When a two-dimensional crystal of CrLiBr4 (No. 10) (N = 3 layers) is calculated with vdW-DF-C09, the mean electron effective mass is 0.96 electron masses.
We ran r²SCAN on SnSi2GeSe8 (No. 5) and found that its mean electron effective mass is 0.79 electron masses.
We ran HSE06 on CsTl3K4S4 (Pm) and found that its mean electron effective mass is 0.63 electron masses.
When a two-dimensional crystal of NbSe2IBr (No. 2) (N = 4 layers) is calculated with LDA (remark: doubtful: the result may have an error that comes from the set-up or the analysis), the mean electron effective mass is 0.84 electron masses.
We ran r²SCAN on K2RbOCl (No. 127) and found that its mean electron effective mass is 0.42 electron masses.
We ran PBEsol on C8N4H24BrCl (P21) and found that its mean electron effective mass is 1.07 electron masses.
We ran HSE06+D3 on a sheet of TiS3 (Cmcm) (3 layers) and found that its mean electron effective mass is 0.55 electron masses.
When a sheet of In2S3 (Pbam) (2 layers) is calculated with LDA, the mean electron effective mass is 0.25 electron masses.
When a two-dimensional crystal of Ga2TeS (No. 186) (1-layer-thick film) is calculated with rVV10, the mean electron effective mass is 0.19 electron masses.
We ran PBEsol on K2Ag2ZrTe4 (C222) and found that its mean electron effective mass is 0.53 electron masses.
We ran r²SCAN+D3(BJ) on Hf4TeSe3H4I4 (R3m) and found that its mean electron effective mass is 0.65 electron masses.
We ran LAK on Al3Ga2PAs4 (No. 44) and found that its mean electron effective mass is 0.23 electron masses.